Computed values

| compound | space group | method | computed least direct gap [eV] |
|---|---|---|---|
| Tl4MoO5 | No. 9 | DFT (r2SCAN) | 2.79 |